DFT results

Task: estimate the OFR2 result for tetragonal BaO2 [I4/mmm] (+3% shear strain between [001] and [110]).
Answer: calculated bandgap 2.33 eV

Q: What does r2SCAN give for PbGaIO6 [P312, no. 149] (remark: without LO-TO splitting)?
A: The maximum zone-center phonon frequency (no LO-TO splitting) is 695 cm⁻¹.

Q: What does SevenNet-0 (machine-learned potential) give for V4ZnInN2 [P-6m2] (remark: without LO-TO splitting)?
A: The maximum zone-center phonon frequency (no LO-TO splitting) is 453 cm⁻¹.

Task: estimate the TM result for Zn4Mo [Im-3m, no. 229].
Answer: total magnetic moment per atom 0.35 μB per atom

Q: What does HSE06 give for δ-SnAu (+1% uniaxial strain along [0001])?
A: The calculated bandgap is 0.00 eV.
As measured, unstrained SnAu (B8_1, P63/mmc) has a band gap of 0 eV (a metal, no gap).

Task: estimate the PBEsol result for Mg4LaZn3 [P4/mmm].
Answer: V/N 21.9 A^3/atom

Task: estimate the r2SCAN result for Zr2InC [R-3m].
Answer: V/N 18.4 A^3/atom

Q: What does optB86b-vdW give for Ni2Mn3 [Immm, no. 71] (remark: doubtful: it includes the strain energy of another functional's geometry)?
A: The enthalpy of formation is 0.07 eV/atom.

Q: What does r2SCAN give for ordered In0.6Ga0.2Al0.2N [R3m, no. 160]?
A: The V/N is 13.7 A^3/atom.

Q: What does N12-SX give for Fe3Ge [Pm-3m, no. 221]?
A: The calculated bandgap is 0.00 eV.

Task: estimate the HISS+SOC result for ordered Hf0.5Ti0.5Ge2 [Amm2, no. 38] (-2.4% biaxial strain in the (001) plane).
Answer: V/N 16.1 A^3/atom

Q: What does HSE06 give for Sc2GeC [R3m, no. 160]?
A: The θD from the mean sound velocity is 517.6 K.

Q: What does r2SCAN give for beta-molybdenum disilicide (+5.4% shear strain between [1-100] and [0001])?
A: The mean distance to the closest neighbouring atom is 2.522 Å, the smallest first-neighbour distance of silicon is 2.513 Å and the longest Si–neighbour distance in the first coordination sphere is 2.695 Å.

Q: What does PBEsol+U give for NdCoSi3 [I4mm]?
A: The V/N is 15.8 A^3/atom.

Q: What does HSE06 give for Zn7S3Te4 [Imm2] (+1.5% shear strain between [001] and [100]) (remark: without LO-TO splitting)?
A: The maximum zone-center phonon frequency (no LO-TO splitting) is 320 cm⁻¹.

Q: What does WC give for AlPtRhMn [F-43m, no. 216]?
A: The total magnetic moment per atom is 1.13 μB per atom.